First-principles data

Formula & System & Theory & Remark & Result \\
\hline
HfO2-covered Si(001) & O vacancy with added 2 H (charge +2; 1.4 Å into the amorphous HfO2 from the interface; nearest its centre are Hf at 1.8 Å, O at 2.0 Å and Si at 2.1 Å) in a stack & PBEsol on HSE06 geometries & atoms' shifts narrowly missed their lab check; one small model of the interface; the passivant doesn't stay bonded at the defect & defect-induced initial-state Hf 4f core-level shift for one atom 1.8 Å from the defect center 0.77 eV; defect-induced initial-state O 1s core-level shift for one atom 2.0 Å from the defect center 0.60 eV; defect-induced initial-state Si 2p core-level shift for one atom 2.1 Å from the defect center -0.04 eV; defect-induced initial-state O 1s core-level shift for one atom 2.1 Å from the defect center 1.71 eV; defect-induced initial-state O 1s core-level shift for one atom 2.2 Å from the defect center 1.65 eV; defect-induced initial-state Si 2p core-level shift for one atom 2.2 Å from the defect center -0.13 eV \\
a-HfO2/a-InGaZnO4 stack & interstitial O (charge +1; spin moment 1 μB; 4.2 Å into the amorphous HfO2 from the interface; nearest its centre are O at 0.0 Å, O at 1.3 Å and Hf at 2.4 Å) in a stack & PBEsol on HSE06 geometries & atoms' shifts narrowly missed their lab check; one small model of the interface; includes a wider rearrangement of the stack; atoms move off their sites & defect-induced initial-state Hf 4f core-level shift for one atom 2.7 Å from the defect center 0.39 eV; initial-state contribution to the defect-induced O 1s binding-energy shift ΔE_B, averaged over 2 atoms at a distance of 2.8 Å from the defect center 0.12 eV; defect-induced initial-state O 1s core-level shift for one atom 2.9 Å from the defect center 0.11 eV; defect-induced initial-state O 1s core-level shift for one atom 3.4 Å from the defect center 0.19 eV; defect-induced initial-state Hf 4f core-level shift for one atom 3.4 Å from the defect center 0.26 eV; defect-induced initial-state O 1s core-level shift for one atom 3.5 Å from the defect center 0.25 eV \\
TiN(111)/HfO2(001)/TiN(111) heterostructure with HfO2 in the monoclinic phase & O vacancy (4.5 Å into the monoclinic HfO2(001) from the electrode's outer plane; nearest its centre are Hf at 2.0 Å, Hf at 2.1 Å and Hf at 2.1 Å) in a stack & PBEsol on r²SCAN geometries & atoms' shifts narrowly missed their lab check; one small model of the interface & defect-induced initial-state Hf 4f core-level shift for one atom 2.0 Å from the defect center 0.04 eV; initial-state contribution to the defect-induced Hf 4f binding-energy shift ΔE_B of an individual atom 2.1 Å from the defect center (algebraically lower of 2 distinct shifts at that distance) -0.21 eV; defect-induced Hf 4f core-level binding energy shift (initial-state approximation, single atom at 2.1 Å from the defect centre, higher-valued of 2 groups there) -0.02 eV; defect-induced initial-state O 1s core-level shift for one atom 2.4 Å from the defect center 0.24 eV; defect-induced initial-state O 1s core-level shift for one atom 2.5 Å from the defect center 0.15 eV; initial-state contribution to the defect-induced O 1s binding-energy shift ΔE_B, averaged over 2 atoms at a distance of 2.8 Å from the defect center 0.08 eV \\